Calculated properties

When Ru substituting for Fe in FeIr2Pt [I-4m2] (1 in 8) is calculated with r2SCAN, the substitution energy is 0.68 eV.
We ran r2SCAN+SOC on indium substituting for lead (site 4 of 4) in MgPb₄S₂Se₃ [No. 8] (1/12 substitution) (remark: doubtful: it includes the strain energy of another functional's geometry) and found that its substitution energy is 0.34 eV.
When gold substituting for silver in SrScAg₂ [No. 123] (1/16 substitution) is calculated with MACE-MPA-0 (machine-learned potential), the substitution energy is -1.05 eV.
We ran PBEsol on sodium substituting for tungsten in WRh₃ [No. 194] (1/6 substitution) and found that its substitution energy is 2.29 eV.